Q: What does DD-PBE0 on HSE06 geometries give for a vacancy of C next to a vacancy of Si in 3C-SiC in F-43m (3C polytype, charge -1, spin 1/2, about Cs symmetry, nucleus: C with 3 Si at 1.79 to 1.80 Å, 3.3 Å from the atom with the most spin, mean of 2 alike)?
A: The ¹³C isotropic hyperfine parameter a_iso is 29.3 MHz, the anisotropic ¹³C HFC A_aniso (A∥ = A_iso + 2A_aniso) is 7.81 MHz and the Voronoi spin population of the atom is 0.086 electrons.